Computed values

rhombohedral Li₄SrAs₂ (space group R3̄m, rhombohedral) was studied in mBEEF, where its average electron effective mass equals 0.43 m_e.